SnGe11 (space group P31m), V_Ge^{×} center (site 5 of 5), 36-site supercell, μ_Ge at the Ge-rich limit
functional: r2SCAN
energy of formation: 2.57 eV

VFe4AlSi2 (space group R-3m), Ta_V center, site fraction 1/4
functional: PBEsol
substitutional energy: 0.55 eV

CaCoCuGe2 (space group I-4m2), Ge_Cu^{×} center, 25-atom host supercell
functional: vdW-DF-cx
remark: doubtful
net magnetic moment of the simulation cell (spin only): 0.690 μ_B

K2Te3 (space group Pnma, no. 62), Rb on the K site, 1 in 24
functional: PET-OMAD-S (machine-learned potential)
remark: doubtful: it relaxed to a cell whose proportions differ from the given one's by over 8%
substitutional energy: 0.00 eV

TiMnCu4Ga2 (space group P4/mmm), Ag_Ti center, site fraction 1/4
functional: r2SCAN
substitutional energy: 1.53 eV

TiGa6AlAs8 (space group P1), two widely spaced dopants
functional: r2SCAN
remark: doubtful: the reference from which the result counts may be unsound
E(pair) − E(isolated defects): -0.043 eV

La2GeI2, Br substituting for I in a sheet, 1 in 14
functional: PET-MAD-S 1.6 (machine-learned potential)
substitutional energy: -0.55 eV

PdSe2 (space group Pa-3), Lu_Pd center, site fraction 1/8
functional: HSE06
substitutional energy: -2.79 eV

Ti3AuAl2 (space group Cmmm)
functional: PBEsol
bulk modulus B: 136 GPa

Sc2TeSe (space group P63/mmc), (11-20) face, d_slab = 5.8 Å
functional: HSE06
density of electronic states g(E) within roughly 0.4 eV on either side of the Fermi level: 0.432 states/eV per atom

LiVF6 (space group C2/m), neutral Li vacancy, 32-atom cell
functional: PBEsol
maximum spin magnetic moment on a single atom: 0.075 μ_B

CuMnBr6 (space group C2/m), Bi substituting for Cu, 1 in 4
functional: rVV10
maximum spin magnetic moment on a single atom: 2.934 μ_B